{"formula": "Li3Pt3B2", "sg": "P-62m", "xc": "a learned potential, on a structure that the potential relaxed and DFT didn't", "volume of the MLFF-optimized structure without DFT optimization [Å^3/atom]": 13.23, "formation energy from a machine-learning potential on its own relaxed structure without DFT relaxation [eV/atom]": -0.330, "MLIP energy above competing phases (MLIP-relaxed structure, no DFT relaxation) [meV atom⁻¹]": 162}
{"formula": "NaZnCo2O4", "sg": "Imma", "xc": "a learned potential, on a structure that the potential relaxed and DFT didn't", "volume of the MLFF-optimized structure without DFT optimization [Å^3/atom]": 9.38, "formation energy from a machine-learning potential on its own relaxed structure without DFT relaxation [eV/atom]": -1.527, "MLIP energy above competing phases (MLIP-relaxed structure, no DFT relaxation) [meV atom⁻¹]": 37}
{"formula": "SrSiB", "sg": "P-6m2", "xc": "a learned potential, on a structure that the potential relaxed and DFT didn't", "volume of the MLFF-optimized structure without DFT optimization [Å^3/atom]": 17.63, "formation energy from a machine-learning potential on its own relaxed structure without DFT relaxation [eV/atom]": -0.288, "MLIP energy above competing phases (MLIP-relaxed structure, no DFT relaxation) [meV atom⁻¹]": 198}
{"formula": "NaPdGe", "sg": "P4/nmm", "xc": "a learned potential, on a structure that the potential relaxed and DFT didn't", "volume of the MLFF-optimized structure without DFT optimization [Å^3/atom]": 20.31, "formation energy from a machine-learning potential on its own relaxed structure without DFT relaxation [eV/atom]": -0.355, "MLIP energy above competing phases (MLIP-relaxed structure, no DFT relaxation) [meV atom⁻¹]": 28}
{"formula": "Cs3PtGe4", "sg": "Pmmn", "xc": "a learned potential, on a structure that the potential relaxed and DFT didn't", "volume of the MLFF-optimized structure without DFT optimization [Å^3/atom]": 34.26, "formation energy from a machine-learning potential on its own relaxed structure without DFT relaxation [eV/atom]": -0.249, "MLIP energy above competing phases (MLIP-relaxed structure, no DFT relaxation) [meV atom⁻¹]": 70}
{"formula": "Sn3Sb5Te2", "sg": "R-3m", "xc": "a learned potential, on a structure that the potential relaxed and DFT didn't", "volume of the MLFF-optimized structure without DFT optimization [Å^3/atom]": 29.22, "formation energy from a machine-learning potential on its own relaxed structure without DFT relaxation [eV/atom]": -0.085, "MLIP energy above competing phases (MLIP-relaxed structure, no DFT relaxation) [meV atom⁻¹]": 46}
{"formula": "Ti4MoTc", "sg": "C2/m", "xc": "a learned potential, on a structure that the potential relaxed and DFT didn't", "volume of the MLFF-optimized structure without DFT optimization [Å^3/atom]": 16.08, "formation energy from a machine-learning potential on its own relaxed structure without DFT relaxation [eV/atom]": -0.161, "MLIP energy above competing phases (MLIP-relaxed structure, no DFT relaxation) [meV atom⁻¹]": 48}
{"formula": "TcIr2PtBe2", "sg": "P4/mmm", "xc": "a learned potential, on a structure that the potential relaxed and DFT didn't", "volume of the MLFF-optimized structure without DFT optimization [Å^3/atom]": 11.89, "formation energy from a machine-learning potential on its own relaxed structure without DFT relaxation [eV/atom]": -0.537, "MLIP energy above competing phases (MLIP-relaxed structure, no DFT relaxation) [meV atom⁻¹]": 45}